DFT results

Ca1 Cr2 O6 (#12) | r²SCAN+U | computed band gap 0.74 eV
Ba1 P2 Sn2 (#166) | HSE06 | computed band gap 0.18 eV